Simulation summary

- BiSb5SeTe8 (Cm, No. 8): HSE06+D3 unit cell dimension a 22.10 Å, b-axis length 4.250 Å, cell parameter along the c axis 11.42 Å, volumetric mass density 6.583 g/cc, average distance from each atom to its closest neighbor 2.962 Å, β angle of the conventional unit cell 115.7 deg
- NbSrO3 (R-3c, No. 167): r2SCAN unit cell dimension a 5.710 Å, cell parameter along the c axis 13.92 Å, volumetric mass density 5.793 g/cc, average distance from each atom to its closest neighbor 2.152 Å, minimum atomic pair distance r_min 2.025 Å
- Mo2WZrS8 (P3m1, No. 156), La incorporated on the Zr sublattice (LaZr), sublattice concentration 1/4: r2SCAN+rVV10 unit cell dimension a 3.267 Å, cell parameter along the c axis 25.05 Å, change in average atomic volume 1.070 %
- NiMn2Cr (P4/mmm, No. 123): PBEsol (remark: doubtful) unit cell dimension a 2.892 Å, cell parameter along the c axis 5.424 Å, volumetric mass density 8.074 g/cc, average distance from each atom to its closest neighbor 2.449 Å, minimum atomic pair distance r_min 2.444 Å
- Pt5Mo3 (Cmmm, No. 65): r2SCAN unit cell dimension a 7.782 Å, b-axis length 8.127 Å, cell parameter along the c axis 3.852 Å, volumetric mass density 17.22 g/cc, average distance from each atom to its closest neighbor 2.727 Å, average nearest-neighbor distance around Mo (CN = 12) 2.775 Å
- PtY6Te3S2 (C2/m, No. 12), Br incorporated on the Te sublattice (BrTe) (site 1 of 2), sublattice concentration 1/12: r2SCAN unit cell dimension a 7.193 Å, b-axis length 12.44 Å, cell parameter along the c axis 7.415 Å, ⟨dNN⟩ (dopant site, 6-fold coordination) 3.165 Å, change in average atomic volume -0.230 %
- CuMgCa (P21/c, No. 14), Li incorporated on the Mg sublattice (LiMg), sublattice concentration 1/8: r2SCAN unit cell dimension a 6.506 Å, b-axis length 5.700 Å, cell parameter along the c axis 7.941 Å, ⟨dNN⟩ (dopant site, 3-fold coordination) 2.801 Å, change in average atomic volume -0.397 %
- stannite copper cadmium tin sulfide, Te incorporated on the Sn sublattice (TeSn), sublattice concentration 1/4: r2SCAN unit cell dimension a 5.582 Å, cell parameter along the c axis 11.01 Å, ⟨dNN⟩ (dopant site, 4-fold coordination) 2.606 Å, change in average atomic volume 1.183 %
- Ga4Al3P3As4 (R3m): r2SCAN unit cell dimension a 3.948 Å, cell parameter along the c axis 67.67 Å
- Zn5Hg3S6Se2 (P3m1, No. 156): r2SCAN unit cell dimension a 3.957 Å, cell parameter along the c axis 26.61 Å
- Fe3VZn2O8 (R-3m, No. 166): PBEsol (remark: doubtful) unit cell dimension a 5.920 Å, cell parameter along the c axis 14.46 Å
- MoWGe2, film with its surfaces parallel to the (11-20) planes, ≈10-Å-thick layer: PBEsol unit cell dimension a 5.484 Å, b-axis length 7.169 Å, average distance from each atom to its closest neighbor 2.517 Å, thickness between the outermost atoms 8.719 Å
- Sc4HfN5 (Immm), B substituting for N (site 3 of 3), 20% B: r2SCAN unit cell dimension a 3.200 Å, b-axis length 4.576 Å, cell parameter along the c axis 16.46 Å, ⟨dNN⟩ (dopant site, 6-fold coordination) 2.353 Å, change in average atomic volume 5.820 %
- Cu7Cr (Fm-3m, No. 225), Mn incorporated on the Cr sublattice (MnCr), sublattice concentration 1/4: PBEsol unit cell dimension a 7.208 Å, ⟨dNN⟩ (dopant site, 12-fold coordination) 2.541 Å, change in average atomic volume -0.187 %
- lanthanum zirconate (La2Zr2O7) (Fd-3m, No. 227), Lu incorporated on the Zr sublattice (LuZr), sublattice concentration 1/8: r2SCAN unit cell dimension a 10.83 Å, ⟨dNN⟩ (dopant site, 6-fold coordination) 2.181 Å, change in average atomic volume 0.518 %
- OsTl2NiO6 (Fm-3m, No. 225): r2SCAN (remark: not the ground state) unit cell dimension a 7.925 Å